{"formula": "monoclinic Nb₃Mo₂VC₂N₄", "sg": "Cm", "xc": "MACE-MPA-0 (machine-learned potential)", "shear modulus (Hill average) [GPa]": 145.7, "Young's modulus (Hill average) [GPa]": 383.5, "Poisson's ratio (Hill average)": 0.316, "longitudinal speed of sound in a polycrystal [km/s]": 8.274, "transverse speed of sound in a polycrystal [km/s]": 4.292, "elastic Debye temperature [K]": 652.6}
{"formula": "Y5Ge2O12", "sg": "C2/m", "xc": "MACE-MPA-0 (machine-learned potential)", "shear modulus (Hill average) [GPa]": 60.73, "Young's modulus (Hill average) [GPa]": 160.3, "Poisson's ratio (Hill average)": 0.320, "longitudinal speed of sound in a polycrystal [km/s]": 6.675, "transverse speed of sound in a polycrystal [km/s]": 3.438, "elastic Debye temperature [K]": 483.8}
{"formula": "tetragonal ordered ZnS₀.₅Se₀.₅", "sg": "I4̄2d", "xc": "PET-OMat-S (machine-learned potential)", "shear modulus (Hill average) [GPa]": 30.76, "Young's modulus (Hill average) [GPa]": 79.12, "elastic constant C11 [GPa]": 87.40, "elastic constant C12 [GPa]": 48.65, "elastic constant C13 [GPa]": 48.90, "elastic constant C33 [GPa]": 87.06}
{"formula": "LiYPo2", "sg": "R-3m", "xc": "PBEsol", "shear modulus (Hill average) [GPa]": 20.02, "Young's modulus (Hill average) [GPa]": 50.19, "elastic constant C11 [GPa]": 67.88, "elastic constant C12 [GPa]": 19.98, "elastic constant C13 [GPa]": 20.30}
{"formula": "tetragonal FePtPdCu", "sg": "I4̄m2", "xc": "EAM (force field)", "shear modulus (Hill average) [GPa]": 49.54, "Young's modulus (Hill average) [GPa]": 136.2, "elastic constant C11 [GPa]": 239.7, "elastic constant C12 [GPa]": 158.9, "elastic constant C13 [GPa]": 169.6, "elastic constant C33 [GPa]": 183.1}
{"formula": "tetragonal V₃FeCo₄", "sg": "I4/mmm", "xc": "MACE-MPA-0 (machine-learned potential)", "shear modulus (Hill average) [GPa]": 58.55, "Young's modulus (Hill average) [GPa]": 157.6, "highest zone-centre vibration of the computed cell [cm⁻¹]": 273.2, "Poisson's ratio (Hill average)": 0.346, "longitudinal speed of sound in a polycrystal [km/s]": 5.553, "transverse speed of sound in a polycrystal [km/s]": 2.693}
{"formula": "Na2H4InO4Br", "sg": "P4/nmm", "xc": "SevenNet-l3i5+D3(BJ) (machine-learned potential)", "shear modulus (Hill average) [GPa]": 12.68, "Young's modulus (Hill average) [GPa]": 33.80, "elastic constant C11 [GPa]": 42.86, "elastic constant C12 [GPa]": 28.19, "elastic constant C13 [GPa]": 28.91, "elastic constant C33 [GPa]": 45.25}
{"formula": "monoclinic lead manganese tungstate", "sg": "P2₁/c", "xc": "r2SCAN", "remark": "not the ground state", "shear modulus (Hill average) [GPa]": 34.91, "Young's modulus (Hill average) [GPa]": 96.85, "highest zone-centre vibration of the computed cell [cm⁻¹]": 782.4, "largest spin moment on one atom [μB]": 4.354, "Poisson's ratio (Hill average)": 0.387, "longitudinal speed of sound in a polycrystal [km/s]": 4.475}
{"formula": "tetragonal CaTiRhP₂", "sg": "I4̄m2", "xc": "MACE-MPA-0 (machine-learned potential)", "shear modulus (Hill average) [GPa]": 46.44, "Young's modulus (Hill average) [GPa]": 117.0, "elastic constant C11 [GPa]": 157.0, "elastic constant C12 [GPa]": 49.54, "elastic constant C13 [GPa]": 53.45, "elastic constant C33 [GPa]": 111.5}
{"formula": "Fe2Ru9Ag", "sg": "P4/mmm", "xc": "PET-OMat-S (machine-learned potential)", "shear modulus (Hill average) [GPa]": 135.6, "Young's modulus (Hill average) [GPa]": 341.1, "elastic constant C11 [GPa]": 364.0, "elastic constant C12 [GPa]": 173.7, "elastic constant C13 [GPa]": 168.8, "elastic constant C33 [GPa]": 362.9}
{"formula": "orthorhombic K₂PdS₂", "sg": "Cmc2₁", "xc": "PBEsol", "shear modulus (Hill average) [GPa]": 14.40, "Young's modulus (Hill average) [GPa]": 38.17, "energy relative to the Immm structure [meV/atom]": 16.29, "Poisson's ratio (Hill average)": 0.325, "longitudinal speed of sound in a polycrystal [km/s]": 4.045}
{"formula": "trigonal Pb₅HgSeTe₅", "sg": "P3m1", "xc": "GFN1-xTB (tight binding)", "shear modulus (Hill average) [GPa]": 41.73, "Young's modulus (Hill average) [GPa]": 108.4, "elastic constant C11 [GPa]": 140.7, "elastic constant C12 [GPa]": 45.30, "elastic constant C13 [GPa]": 80.45, "elastic constant C33 [GPa]": 119.0}
{"formula": "L12 TiPd₃", "xc": "EAM (force field)", "shear modulus (Hill average) [GPa]": 33.93, "Young's modulus (Hill average) [GPa]": 94.31, "elastic constant C11 [GPa]": 164.7, "elastic constant C12 [GPa]": 131.3, "elastic constant C44 [GPa]": 54.39, "Poisson's ratio (Hill average)": 0.390}
{"formula": "cubic PuIn₃", "sg": "Pm3̄m", "xc": "r2SCAN", "remark": "not the ground state; doubtful", "shear modulus (Hill average) [GPa]": 35.40, "Young's modulus (Hill average) [GPa]": 87.11, "elastic constant C11 [GPa]": 98.39, "elastic constant C12 [GPa]": 31.54, "elastic constant C44 [GPa]": 36.78, "Poisson's ratio (Hill average)": 0.230}
{"formula": "trigonal SrAl₂SnO₆", "sg": "P3̄m1", "xc": "MACE-MPA-0+D3(BJ) (machine-learned potential)", "shear modulus (Hill average) [GPa]": 47.95, "Young's modulus (Hill average) [GPa]": 130.3, "elastic constant C11 [GPa]": 172.4, "elastic constant C12 [GPa]": 117.4, "elastic constant C13 [GPa]": 147.7, "elastic constant C33 [GPa]": 284.2}
{"formula": "rhombohedral KDyTe₂", "sg": "R3̄m", "xc": "MACE-MPA-0 (machine-learned potential)", "shear modulus (Hill average) [GPa]": 17.06, "Young's modulus (Hill average) [GPa]": 42.82, "elastic constant C11 [GPa]": 56.64, "elastic constant C12 [GPa]": 15.67, "elastic constant C13 [GPa]": 18.08, "elastic constant C33 [GPa]": 45.76}
{"formula": "orthorhombic IrSeBr", "sg": "Pmmn", "xc": "rVV10", "shear modulus (Hill average) [GPa]": 26.98, "Young's modulus (Hill average) [GPa]": 66.50, "Poisson's ratio (Hill average)": 0.232}
{"formula": "Y3CuO6", "sg": "P-1", "xc": "PBEsol", "shear modulus (Hill average) [GPa]": 65.82, "Young's modulus (Hill average) [GPa]": 172.2, "Poisson's ratio (Hill average)": 0.308, "longitudinal speed of sound in a polycrystal [km/s]": 6.508, "transverse speed of sound in a polycrystal [km/s]": 3.429}
{"formula": "CrMo3C2N2", "sg": "P3m1", "xc": "MACE-MPA-0 (machine-learned potential)", "shear modulus (Hill average) [GPa]": 176.8, "Young's modulus (Hill average) [GPa]": 462.1, "elastic constant C11 [GPa]": 618.6, "elastic constant C12 [GPa]": 261.2, "elastic constant C13 [GPa]": 271.8, "elastic constant C33 [GPa]": 759.7}
{"formula": "SnTeS4", "sg": "P2/m", "xc": "PET-OMAD-S+D3(BJ) (machine-learned potential)", "shear modulus (Hill average) [GPa]": 23.11, "Young's modulus (Hill average) [GPa]": 57.95, "Poisson's ratio (Hill average)": 0.254}
{"formula": "monoclinic Ir₃Co₄Ru", "sg": "Cm", "xc": "PET-OMat-S (machine-learned potential)", "shear modulus (Hill average) [GPa]": 141.4, "Young's modulus (Hill average) [GPa]": 343.9, "Poisson's ratio (Hill average)": 0.216, "longitudinal speed of sound in a polycrystal [km/s]": 5.083, "transverse speed of sound in a polycrystal [km/s]": 3.059, "elastic Debye temperature [K]": 433.4}
{"formula": "orthorhombic Cu₂SnSe₂Te", "sg": "Imm2", "xc": "MACE-MPA-0 (machine-learned potential)", "shear modulus (Hill average) [GPa]": 18.21, "Young's modulus (Hill average) [GPa]": 48.62, "Poisson's ratio (Hill average)": 0.335, "longitudinal speed of sound in a polycrystal [km/s]": 3.586, "transverse speed of sound in a polycrystal [km/s]": 1.787, "elastic Debye temperature [K]": 202.1}
{"formula": "RuFe3Al4", "sg": "P4/mmm", "xc": "PET-OMat-S (machine-learned potential)", "shear modulus (Hill average) [GPa]": 74.94, "Young's modulus (Hill average) [GPa]": 195.2, "elastic constant C11 [GPa]": 213.6, "elastic constant C12 [GPa]": 116.0, "elastic constant C13 [GPa]": 153.7, "elastic constant C33 [GPa]": 223.4}
{"formula": "BeCu3O4", "sg": "P-43m", "xc": "N12", "remark": "doubtful: the cell is unstable against strain in DFT", "shear modulus (Hill average) [GPa]": 52.80, "Young's modulus (Hill average) [GPa]": 143.5, "elastic constant C11 [GPa]": 225.3, "elastic constant C12 [GPa]": 142.2, "elastic constant C44 [GPa]": 61.93, "Poisson's ratio (Hill average)": 0.359}